Computed values

Pb2NiGe2O7 in P2_12_12, no. 18; PBE+U; largest spin moment on one atom 1.800 μB
LiAgIn2Se4 in I-4, no. 82; PET-OMAD-S (machine-learned potential); elastic constant C44 20.02 GPa
Au3CuSn4 in P-3m1, no. 164; r2SCAN; density of states within about 0.2 eV of the Fermi level 0.325 states/eV per atom
TaNb6N7 in R-3m, no. 166; PET-MAD-S 1.6 (machine-learned potential); shear modulus (Hill average) 79.09 GPa; Young's modulus (Hill average) 214.6 GPa; elastic constant C11 347.9 GPa; elastic constant C12 169.3 GPa; elastic constant C13 222.2 GPa; elastic constant C33 320.1 GPa
Ni2HfTiO6 in R3, no. 146, +1.6% biaxial strain in the (0001) plane; LDA+U; largest spin moment on one atom 1.703 μB
PbSrTi2O6 in P4/mmm, no. 123; WC; theoretical band gap 1.83 eV; vs expt.: Pb0.5Sr0.5TiO3 (alloy): optical gap = 3.55 eV (film)
Ga2PAs in P3m1, no. 156; PBEsol; mean electron mass 0.16 m_e
Cd2GaIn3O8 in R-3m, no. 166; PBEsol; volume 13.3 Å³/atom
SnSi7C8 in P3m1, no. 156, +4.5% shear strain between [11-20] and [0001]; HSE06@PBE; theoretical smallest direct gap 3.382 eV
CsZnAs3O6 in R3, no. 146; r2SCAN (remark: doubtful); hole mass (harmonic mean over directions) 1.307 m_e
MgCdZn2O4 in P3m1, no. 156, -2.25% biaxial strain in the (0001) plane; PBE+D4; theoretical band gap 0.38 eV
KYGa2Sb2 in Pmm2, no. 25, at 3 GPa; LDA; density of states within about 0.2 eV of the Fermi level 0.323 states/eV per atom